First-principles data

r2SCAN run on Sc3Si5(11-20)/Si(001) interface (remark: an idealized interface; this method failed its lab check) finished: n-type Schottky barrier height = 0.06 eV, hole barrier height = 0.71 eV
HSE06 + SOC run on MgS0.4375Se0.375Te0.1875/Hg0.3125Zn0.6875S0.5Se0.125Te0.375 heterostructure, (001) orientation, at the in-plane lattice constant of InP finished: CBM of the second layer relative to the first layer = -1.066 eV, VBM of the first layer relative to the second layer = -0.862 eV, calculated band gap of the first layer = 3.122 eV, calculated band gap of the second layer = 1.194 eV
r2SCAN run on Co/β-Ga2O3(100) interface finished: interfacial energy σ = 2.50 J/m2
r2SCAN+rVV10 run on Pmmn CuTe(001) on Fd-3m C(100) finished: shortest nearest-neighbour distance across the interface = 3.26 Å, dipole-induced potential shift at the interface = -0.49 eV
r2SCAN+rVV10 run on Ag2GeO3(001) [P2_12_12_1] with a CaF2(110) [Fm-3m] overlayer finished: work of separation per unit area = 0.85 J/m2, shortest nearest-neighbour distance across the interface = 2.22 Å, dipole-induced potential shift at the interface = -1.20 eV
r2SCAN+rVV10 run on Im-3m Mo(110) on I4/mmm TiGa3(001) finished: work of separation per unit area = 4.67 J/m2, shortest nearest-neighbour distance across the interface = 2.59 Å, ΔΦ (film relative to the substrate) = 0.38 eV
HSE06 + SOC run on In0.25Al0.75Sb/GaSb on GaSb(110) finished: CBM of the second layer relative to the first layer = -0.290 eV, VBM of the first layer relative to the second layer = -0.196 eV, calculated band gap of the first layer = 1.079 eV, calculated band gap of the second layer = 0.593 eV
r2SCAN+rVV10 with HSE06 band edges run on Pd(001) on top of Bi2O3(−101) finished: φBn = 1.84 eV